Calculated properties

When Cd single atom + V_Se(top) + V_Se(bottom), same column, in free-standing 1H-MoSe₂ monolayer (initial adsorption site, periodic layer of 79 atoms per supercell) is calculated with HSE06+rVV10 on r²SCAN+rVV10 geometries, the HOMO energy relative to the vacuum level on the atom's side is -5.13 eV and the lowest unoccupied level relative to vacuum on the atom side is -4.17 eV.

We ran HSE06+rVV10 on r²SCAN+rVV10 geometries on single Cs atom on free-standing monolayer 1H-MoSe₂ with a single Mo vacancy (initial adsorption site, periodic layer of 80 atoms per supercell) and found that its HOMO energy relative to the vacuum level on the atom's side is -4.49 eV and its lowest unoccupied level relative to vacuum on the atom side is -3.62 eV.

When single Sn atom on free-standing monolayer 1H-MoTe₂ with a single Mo vacancy (initial adsorption site, periodic layer of 62 atoms per supercell) is calculated with HSE06+rVV10 on r²SCAN+rVV10 geometries, the HOMO energy relative to the vacuum level on the atom's side is -5.10 eV and the lowest unoccupied level relative to vacuum on the atom side is -4.36 eV.

We ran HSE06+rVV10 on r²SCAN+rVV10 geometries on Cd adatom on free-standing 1L 1H-WS₂ with one top-face S atom exchanged for O (relaxed adsorption geometry, approach from above, periodic sheet of 81 atoms) and found that its HOMO energy relative to the vacuum level on the atom's side is -5.62 eV and its lowest unoccupied level relative to vacuum on the atom side is -3.92 eV.